First-principles data

Compound, Functional, Remark, Thickness gain [angstrom], Excess energy per cation over the crystalline oxide [eV]
"SiO2/HfO2 (amorphous, oxide dipole layer with V/Ra = 75/25)", r²SCAN, a learned potential made the glass, 3.69, -0.844